crystal; space group; theory; result
CoO2H; No. 160; r2SCAN+rVV10; "G 64 GPa; Young's modulus (Y) 170 GPa"
Ba5CAs2; No. 2; r²SCAN; formation enthalpy -0.77 eV atom⁻¹
InRuO4; P21/c; r²SCAN; total magnetic moment per atom 0.00 μB per atom
BaSnRuO5; Pbam; r²SCAN; total magnetic moment per atom 0.00 μB per atom